Simulation summary

Mg2HgZnS4 in No. 121
functional: r2SCAN
averaged Mg self-IFC: 113 N/m
averaged Hg self-IFC: 70 N/m
averaged Zn self-IFC: 106 N/m
averaged S self-IFC: 131 N/m

Ag2MnGeTe4 in No. 121
functional: r2SCAN+rVV10
averaged Ag self-IFC: 58 N/m
averaged Mn self-IFC: 79 N/m
averaged Ge self-IFC: 148 N/m
averaged Te self-IFC: 108 N/m

RbPbPS4 in P212121
functional: r2SCAN+rVV10
averaged Rb self-IFC: 26 N/m
averaged Pb self-IFC: 55 N/m
averaged P self-IFC: 367 N/m
averaged S self-IFC: 134 N/m

MgHf2O5 in No. 63
functional: r2SCAN
averaged Mg self-IFC: 147 N/m
averaged Hf self-IFC: 431 N/m
averaged O self-IFC: 226 N/m